DFT results

Q: What does r²SCAN give for the (100) Cr$_4$Mo surface (I4/m, no. 87) (film 9.7 angstroms in thickness)?
A: The N(E) within ~0.2 eV of E$_F$ is 0.859 states/eV per atom.

Task: estimate the GGA-PBEsol result for the (110) AlCuAgTi surface (P4mm, no. 99) (film 6.0 angstroms in thickness).
Answer: N(E) within ~0.2 eV of E$_F$ 0.887 states/eV per atom

Task: estimate the HSE12 result for a thin (0001)-oriented layer of Sn$_3$Ni$_2$ (~11 Å thick, outermost Ni replaced by Au).
Answer: N(E) within ~0.2 eV of E$_F$ 0.403 states/eV per atom

Q: What does rev-vdW-DF2 give for a nanosheet of Cu$_2$STe (P4mm, no. 99) (4 ML)?
A: The N(E) within ~0.2 eV of E$_F$ is 0.680 states/eV per atom.

Task: estimate the DFT-LDA result for the (100) Sn$_2$Ti$_3$N$_5$ surface (C2/m, no. 12) (film 20.0 angstroms in thickness).
Answer: N(E) within ~0.2 eV of E$_F$ 0.253 states/eV per atom

Q: What does optB88-vdW give for the (110) NbTaSi surface (Fmmm, no. 69) (film 8.8 angstroms in thickness)?
A: The N(E) within ~0.2 eV of E$_F$ is 0.749 states/eV per atom.

Q: What does DFT-LDA give for ZrSbSe (Immm, no. 71)?
A: The N(E) within ~0.2 eV of E$_F$ is 0.178 states/eV per atom.

Task: estimate the rMS-RPBEl result for Zr$_4$N$_5$ (C2/m, no. 12).
Answer: N(E) within ~0.2 eV of E$_F$ 0.215 states/eV per atom

Q: What does r²SCAN+SOC give for the (001) TiZrGe surface (I4/mmm, no. 139) (film 22.3 angstroms in thickness)?
A: The N(E) within ~0.2 eV of E$_F$ is 0.999 states/eV per atom.

Task: estimate the GGA-PBEsol result for the (001) surface of PtCu4 (I4/m) (3.7 Å film).
Answer: N(E) within ~0.2 eV of E$_F$ 0.375 states/eV per atom

Task: estimate the GGA-PBEsol result for the (010) Zn$_5$Ir$_6$Ge surface (Cmmm, no. 65) (film 19.1 angstroms in thickness).
Answer: N(E) within ~0.2 eV of E$_F$ 0.534 states/eV per atom

Q: What does SG4 give for the (11$\bar{2}$0) Cu$_2$BaSi surface (P6$_3$/mmc, no. 194) (film 10.3 angstroms in thickness) (remark: doubtful)?
A: The N(E) within ~0.2 eV of E$_F$ is 0.365 states/eV per atom.